Sn2In2STe4 (space group No. 164) by rVV10 (remark: without LO-TO splitting) -> highest-frequency Γ mode without LO–TO splitting 172 cm^-1